First-principles data

* underdense amorphous InGaZnO4 of density 5.53 g/cm³, In atom (bonded to 5 O; 3.69 Å from the defect) at interstitial H (charge +1; as a hydroxyl; nearest metals In at 2.6 Å, In at 2.6 Å, Zn at 2.8 Å, Ga at 3.0 Å and Ga at 3.0 Å): r2SCAN (remark: such values missed their lab check, which had only other elements; a learned potential made the glass; the sign means little, as η is near 1) ¹¹⁵In nuclear quadrupole coupling constant (C_Q) -255 MHz, asymmetry parameter η of the electric field gradient tensor 0.92